Simulation summary

With r2SCAN meta-GGA, we obtain for FrIrCl₆ (francium iridium chloride) (space group R3̄m) a Curie temperature (Tc) of 161 K, a magnetic ordering temperature in the mean-field approximation of 208 K, an asymptotic Curie temperature of 208 K and a magnon bandwidth W of 75 meV.
Calculations on LiSrCeS₃ (lithium strontium cerium sulfide) (space group Pnma) with r2SCAN meta-GGA yield a Sr NQCC (absolute value) of 10.6 MHz and a highest NQR transition frequency for Sr of 1.76 MHz.
Calculations on Au₂PdGa intermetallic (space group P4/mmm) with r2SCAN meta-GGA yield an imaginary part of the interband dielectric function at 3 eV of 16 and an imaginary part of the interband dielectric function at 5 eV of 6.6.
Calculations on Y₂NiGa₃ intermetallic (space group P3m1) with r2SCAN meta-GGA yield a shortest Ni–Ga bond length of 2.46 Å, a Ga–Ga nearest-neighbor distance of 2.51 Å, a shortest Y–Ni bond length of 2.89 Å and a shortest Y–Ga bond length of 2.98 Å.
Calculations on La3Pd4Sb4 (space group Immm) with r2SCAN meta-GGA yield an imaginary part of the interband dielectric function at 3 eV of 14 and an imaginary part of the interband dielectric function at 5 eV of 7.8.
With r2SCAN+rVV10, we obtain for CdAlSbSe (space group R3m) an E_above_hull of 0.0 meV/atom, a cohesive energy of the solid of 3.16 eV atom⁻¹, a volumetric mass density of 4.93 g cm⁻³ and an energy of formation including the spin-orbit interaction of -0.511 eV atom⁻¹.
Calculations on CuGaSeS (space group I2₁2₁2₁) with r2SCAN meta-GGA yield a S NQCC (absolute value) of 13.0 MHz and a highest NQR transition frequency for S of 7.04 MHz.
With r2SCAN+U+rVV10 shifted to the HSE06 gap, we obtain for C₆H₁₃Cl₂Fe₂NO₁₁ (space group Cc) a refractive index for 589 nm light polarised parallel to the a-axis of 1.65, a RI at 589 nm (along b) of 1.70 and a RI (λ = 589 nm, ⊥ ab plane) of 1.70.